Simulation summary

SnZn₆SSe₆ in R3m was studied in HSE06, where its calculated lowest direct bandgap equals 1.767 eV.
Within rev-vdW-DF2, NiPS3 in C2/m (+3% uniaxial strain along [100]) is found to have a calculated lowest direct bandgap of 0.520 eV. Experimentally, unstrained NiPS3 (monoclinic, C2/m) has a band gap of 1.6 eV (approximate).